{"formula": "Ir4RhCo5", "sg": "P-1, #2", "xc": "r²SCAN", "elastic constant (C11) [GPa]": 491, "elastic constant (C12) [GPa]": 129, "elastic constant (C13) [GPa]": 145, "elastic constant (C22) [GPa]": 467, "elastic constant (C23) [GPa]": 162, "elastic constant (C33) [GPa]": 442}
{"formula": "Sr2FeCO3F5", "sg": "P21/c, #14", "xc": "r2SCAN+U", "elastic constant (C11) [GPa]": 98.4, "elastic constant (C12) [GPa]": 52.5, "elastic constant (C13) [GPa]": 46.8, "elastic constant (C22) [GPa]": 79.9, "elastic constant (C23) [GPa]": 25.7, "elastic constant (C33) [GPa]": 131}